Calculated properties

Crystal	Symmetry	Case	Functional	Remark	Result
rutile stannic oxide	No. 136	Sn-site Pd (Pd_Sn), sublattice concentration 1/8	HSE06 hybrid DFT	-	unit-cell parameter a 4.723 Å; cell parameter along the c axis 3.179 Å; mean dopant–neighbour distance over the 6 closest atoms 2.001 Å; change in average atomic volume -1.653 %
Al3As4In4P3	No. 1	-	MVS	-	theoretical largest E_g near the Fermi energy 1.611 eV; theoretical E_LUMO − E_HOMO 1.611 eV
Cd2Th	No. 191	Cd-site In (In_Cd), with 16.7% indium	M06-SX	-	N(E) within ~0.4 eV of E_F 0.547 states/eV per atom
ordered Zr2Ge0.5Si0.5	No. 124	(1 0 1) slab, d_slab = 8.3 Å	DFT-LDA	-	work function φ 3.7 eV
Co4MnNi4	No. 139	(1 0 0) slab, d_slab = 11.1 Å	HSE12	-	N(E) within ~0.2 eV of E_F 0.144 states/eV per atom; spin polarization P close to the Fermi level 36.96 %; highest spin moment of any atom 3.941 μB
ordered Ge0.25Si0.75	No. 115	Si-site Co (Co_Si) (site 3 of 4), sublattice concentration 1/24	r2SCAN meta-GGA	-	substitutional energy 1.8 eV
Cr2Mg2O7	-	(110) thin film, about 15 Å thick, orientation given in the ordered crystal's axes, with selenium in place of the outermost oxygen	DFT (PBEsol)	-	magnetic moment 0.3 μ_B/atom
ZrIrCoZn	F-43m	(110) surface, 8.7 Å film	MS-PBEl	-	work function φ 4.2 eV
LaY4Al2	-	(11-20) film, about 8 Å thick (on the ordered crystal's own axes), with In for the outermost Al	mBEEF	-	N(E) within ~0.2 eV of E_F 1.115 states/eV per atom
Pt16Sn2W9	No. 71	small pair separation	DFT (PBEsol)	-	N(E) within ~0.4 eV of E_F 0.538 states/eV per atom
AlCa4Ga2	No. 166	-	DFT-LDA	-	N(E) within ~0.2 eV of E_F 0.614 states/eV per atom
AlBa2	No. 139	neutral Al vacancy (V_Al), Al-rich limit, 27-atom supercell	DFT (PBEsol)	doubtful	ΔE_f 0.6 eV
Co3Ni5	No. 65	-	optB88-vdW	-	N(E) within ~0.4 eV of E_F 1.285 states/eV per atom; spin polarization P close to the Fermi level -68.29 %; highest spin moment of any atom 1.655 μB
Al5AsNP3	No. 44	(1 0 0) slab, d_slab = 3.8 Å	HSE06 hybrid DFT	-	E_vac − E_CBM 3.8 eV
AuCa2Ga	No. 38	(0 1 0) slab, d_slab = 4.1 Å	HSE06 hybrid DFT	doubtful	N(E) within ~0.2 eV of E_F 0.475 states/eV per atom
Ca2CdO3	No. 71	-	OFR2	-	electron band mass 0.33 m_0
CaIrO3 (calcium iridate)	No. 62	(0 0 1) slab, d_slab = 5.3 Å	r2SCAN meta-GGA	-	mean NN distance 2.025 Å; film thickness measured between the outermost atomic centers 4.714 Å; minimum distance between any two atoms 1.883 Å
Ca2Ga3Ir4Sn	No. 115	neutral native Ga interstitial (Ga_i), 30-atom cell, μ_i = μ_i(pure element)	DFT (PBEsol)	-	ΔE_f 0.6 eV
AlAs4Ga5P2	No. 156	neutral native P interstitial (P_i), 36-atom cell, μ_i = μ_i(pure element)	DFT (PBEsol)	-	ΔE_f 2.4 eV
m-lanthanum orthoniobate	-	(1 1 0) slab, d_slab = 4.9 Å	DFT (PBEsol)	-	E_vac − E_CBM 2.8 eV
CaCuLaTe3	No. 11	(0 1 0) slab, d_slab = 4.3 Å	MACE-MPA-0 (machine-learned potential)	-	specific surface energy 0.4 J m-2
Mo10B4AsP	I422	-	r2SCAN+SOC	-	volume per atom 13 A^3/atom
Ni7Pd3	No. 12	(1 0 0) slab, d_slab = 6.4 Å	HSE06 hybrid DFT	doubtful: the cells may be in different spin or electronic states, so their differences needn't come from the stated change	magnetic moment 0.8 μ_B/atom
Ag4Au3Mg2	No. 12	neutral native Mg interstitial (Mg_i), 36-atom cell, μ_i = μ_i(pure element)	HSE06 hybrid DFT	doubtful: it includes the strain energy of another functional's geometry	ΔE_f 1.9 eV